Computed values

## Bi2AsTe [R-3m, no. 166], neutral He(i), supercell size: 32 atoms
DFT (PBEsol) results
DOS near E_F (about ±0.4 eV): 0.495 states/eV per atom

## Au4Ga3Sn3 [P3m1], neutral Sn vacancy (site 3 of 3), 40-atom cell
HSE06 hybrid DFT results
DOS near E_F (about ±0.4 eV): 0.302 states/eV per atom